Simulation summary

Task: estimate the transition-state theory on r2SCAN+rVV10 result for the reaction GeH2(g) + Cl* → GeH2Cl* (insertion in a surface bond) at a surface Si atom on Cl-terminated Si(110) (cell cross-section 1.25 nm² parallel to the surface) (remark: not checked against measurements; includes the strain of a crowded layer).
Answer: log10 of the rate in s⁻¹ per unoccupied site for gas-phase reactant at 1 Torr crossing the barrier at 400 °C -0.2, log10 of the rate in s⁻¹ per unoccupied site for gas-phase reactant at 1 Torr crossing the barrier at 600 °C 0.2, log10 of the rate in s⁻¹ per unoccupied site for gas-phase reactant at 1 Torr crossing the barrier at 800 °C 0.4, log10 of the rate in s⁻¹ per unoccupied site for gas-phase reactant at 1 Torr crossing the barrier at 1000 °C 0.6, log10 k (s⁻¹) for barrier crossing from the adsorbed state, 400 °C 6.8 and log10 k (s⁻¹) for barrier crossing from the adsorbed state, 600 °C 7.7

Task: estimate the transition-state theory on HSE06-D3(BJ)//r2SCAN+rVV10 result for the reaction Hf-O-H* + SiCl4 → Hf-O-SiCl3* + HCl (next cycle's ligand exchange; following O-H* + HfCl4 → O-HfCl3* + HCl and then O-HfCl3* + H2O → O-HfCl2(OH)* + HCl and then O-HfCl2(OH)* + H2O → O-HfCl(OH)2* + HCl and then O-HfCl(OH)2* + H2O → O-Hf(OH)3* + HCl; the grafted Hf is bonded to one O and one OH of the surface) on hydroxylated (101) surface of α-cristobalite SiO2, 4.9 OH nm⁻², all single silanols (cell cross-section 1.63 nm² parallel to the surface) (remark: r2SCAN+rVV10 missed its lab check on barriers).
Answer: log10 of the rate in s⁻¹ per unoccupied site for gas-phase reactant at 1 Torr crossing the barrier at 100 °C 2.3, log10 of the rate in s⁻¹ per unoccupied site for gas-phase reactant at 1 Torr crossing the barrier at 200 °C 2.0, log10 of the rate in s⁻¹ per unoccupied site for gas-phase reactant at 1 Torr crossing the barrier at 300 °C 1.8, log10 of the rate in s⁻¹ per unoccupied site for gas-phase reactant at 1 Torr crossing the barrier at 400 °C 1.7, log10 k (s⁻¹) for barrier crossing starting from an intermediate, 100 °C 0.1 and log10 k (s⁻¹) for barrier crossing starting from an intermediate, 200 °C 2.7